Formula  Method  Work of separation [J/m²]  Shortest distance across [Å]  Contact potential [eV]
P42/mnm IrO2(101) on a Pm-3m PrHg(111) substrate, coincidence cell 3  r2SCAN+rVV10  5.13  2.23  2.67